{"compound": "initially clean Mo(110) with 14.3 H atoms added per nm²", "system": "recoil ejection of H from the surface, kick along the outward normal to the H atom, which has 3 H-Mo bonds to the surface and is outermost, 0.84 nm² cell at 0 K", "method": "r2SCAN molecular dynamics", "remark": "this method missed its lab check on differences between elements' cohesive energies; from the kinematics of one elastic head-on hit from behind, so not a sputtering threshold", "incident He ion energy E_i at which T_max reaches the recoil threshold [eV]": 5.00, "incident Ne ion energy E_i at which T_max reaches the recoil threshold [eV]": 17.7, "incident Ar ion energy E_i at which T_max reaches the recoil threshold [eV]": 33.5, "incident Kr ion energy E_i at which T_max reaches the recoil threshold [eV]": 68.5, "incident Xe ion energy E_i at which T_max reaches the recoil threshold [eV]": 106, "threshold electron energy for knock-on ejection [keV]": 1.48}
{"compound": "α-cristobalite SiO2(101) with 4.9 F per nm², then modified (O replaced by 2 F: 0.6 per nm²)", "system": "recoil ejection of Si from the surface, kick along the outward normal to the Si atom and not to its ligands, which has 2 Si-O and 2 Si-F bonds to the surface or its ligands and lies 1.00 Å below the highest atom, 1.63 nm² cell at 0 K", "method": "r2SCAN molecular dynamics", "remark": "not checked against measurements; it passes close to another atom; from the kinematics of one elastic head-on hit from behind, so not a sputtering threshold", "incident He ion energy E_i at which T_max reaches the recoil threshold [eV]": 45.2, "incident Ne ion energy E_i at which T_max reaches the recoil threshold [eV]": 20.3, "incident Ar ion energy E_i at which T_max reaches the recoil threshold [eV]": 20.4, "incident Kr ion energy E_i at which T_max reaches the recoil threshold [eV]": 26.3, "incident Xe ion energy E_i at which T_max reaches the recoil threshold [eV]": 34.0, "threshold electron energy for knock-on ejection [keV]": 210}